Computed values

ordered Hf0.5Ti0.5O2 (No. 109) / HSE06 (remark: doubtful: it includes the strain energy of another functional's geometry) / E_mix (ref. TiO2 and HfO2, both P42/mnm): 20.97 meV atom⁻¹